Simulation summary

Formula, Symmetry, System, Method, Remark, Result
platinum nickel silicide (PtNi2Si3), R3m, -, hybrid DFT (HSE06), -, average DOS within approximately ±0.2 eV of the Fermi level 0.332 states/eV per atom
Mg7In2 intermetallic, P-31m, -, SevenNet-0 (machine-learned potential), -, average volume per atom 23 Å^3/atom
ScBi2S4Br, C2/m, -, TPSS, -, calculated largest spacing between adjacent energy levels near the Fermi level 1.892 eV; calculated E_gap (HOMO-LUMO) 1.892 eV
Ba5Ag intermetallic, P4/mmm, "(110) surface, film thickness 8.8 Å", r2SCAN+SOC, -, average DOS within approximately ±0.2 eV of the Fermi level 1.427 states/eV per atom
silver indium selenide (AgInSe2), R3m, "(11-20) surface, film thickness 4.3 Å", r2SCAN+D3(BJ), -, E_vac − E_CBM 3.9 eV
YAl, Pm-3m, "(110) surface, 12.6 Å film", HSEsol, -, average DOS within approximately ±0.2 eV of the Fermi level 0.336 states/eV per atom
YRuP, P-62m, "Ni substituting for Ru, 1 in 9", MACE-MPA-0 (machine-learned potential), -, energy of substitution 0.2 eV
FeCo7 intermetallic, Fm-3m, "Mo on the Fe site, substitution level 1/4", DFT (r2SCAN), -, energy of substitution 1.2 eV
lead zirconium titanium oxide (Pb3Zr2TiO9), Amm2, "Sb on the Zr site, substitution level 1/4", OFR2, doubtful: it includes the strain energy of another functional's geometry, energy of substitution 7.3 eV
calcium tantalum germanide (CaTaGe), P4/nmm, "(101) surface, film thickness 14.3 Å", hybrid DFT (HSE06), -, work function Φ 2.4 eV
Ag2Cu3NiSn2 intermetallic, Pmm2, -, vdW-DF2, -, average DOS within approximately ±0.4 eV of the Fermi level 0.354 states/eV per atom
AuAlS2, R-3m, "(11-20) surface, 12.3 Å film", hybrid DFT (HSE06), -, calculated lowest direct bandgap 2.797 eV
Fe2Co3Pd3 intermetallic, P3m1, "(11-20) surface, film thickness 5.3 Å", DFT (r2SCAN), -, average DOS within approximately ±0.2 eV of the Fermi level 0.667 states/eV per atom; DOS spin polarization near EF -35.71 %; maximum spin magnetic moment on a single atom 3.340 Bohr magnetons
scandium molybdenum oxide (ScMoO2), R-3m, -, r2SCAN+rVV10, -, average DOS within approximately ±0.2 eV of the Fermi level 0.472 states/eV per atom; mean Fermi speed 4.723 10⁵ m/s
YAg6Al4 intermetallic, P-6m2, "In on the Ag site (11-fold site), substitution level 1/18", mBEEF, doubtful: it includes the strain energy of another functional's geometry, energy of substitution 0.3 eV
Zn3In intermetallic, Cmcm, "(110) surface, film thickness 9.7 Å", DFT (LDA), doubtful: it includes the strain energy of another functional's geometry, surface energy per unit area 0.8 J m⁻²